{"formula": "Ac2RuIn", "sg": "Pmmn, no. 59", "xc": "DFT (r2SCAN)", "crystallographic density Dx [g/cm3]": 8.92, "atomisation energy per atom [eV per atom]": 4.27, "D(EF) [per eV per atom]": 0.81}
{"formula": "sodium hexafluorotitanate", "sg": "P-31m, no. 162", "experimental value": "Na2TiF6 (hexagonal, P-3m1): density 2.78 g/cm³", "xc": "DFT (r2SCAN)", "crystallographic density Dx [g/cm3]": 3.01, "E_hull (compound itself excluded from the hull) [meV atom⁻¹]": 12, "atomisation energy per atom [eV per atom]": 4.80}
{"formula": "Na6AuSc5O12", "sg": "C2/m, no. 12", "xc": "DFT (r2SCAN)", "crystallographic density Dx [g/cm3]": 4.37, "E_hull (compound itself excluded from the hull) [meV atom⁻¹]": 47}
{"formula": "Tl2Cu2SiS4", "sg": "Ibam", "xc": "r2SCAN+rVV10", "crystallographic density Dx [g/cm3]": 6.18, "E_hull (compound itself excluded from the hull) [meV atom⁻¹]": 1, "atomisation energy per atom [eV per atom]": 3.89}
{"formula": "CsCl-type VRu", "xc": "r2SCAN+rVV10", "crystallographic density Dx [g/cm3]": 9.46, "atomisation energy per atom [eV per atom]": 6.12, "D(EF) [per eV per atom]": 0.97}
{"formula": "TiV2B6", "sg": "P6/mmm, no. 191", "xc": "DFT (r2SCAN)", "crystallographic density Dx [g/cm3]": 4.95, "E_hull (compound itself excluded from the hull) [meV atom⁻¹]": 6, "atomisation energy per atom [eV per atom]": 6.57, "D(EF) [per eV per atom]": 0.32}
{"formula": "Y5Ni2Si7", "sg": "Amm2, no. 38", "xc": "DFT (r2SCAN)", "crystallographic density Dx [g/cm3]": 4.62, "E_hull (compound itself excluded from the hull) [meV atom⁻¹]": 81, "atomisation energy per atom [eV per atom]": 5.29, "D(EF) [per eV per atom]": 0.42}
{"formula": "KAlSbH", "sg": "P3m1", "xc": "r2SCAN+rVV10", "crystallographic density Dx [g/cm3]": 3.19, "atomisation energy per atom [eV per atom]": 2.91}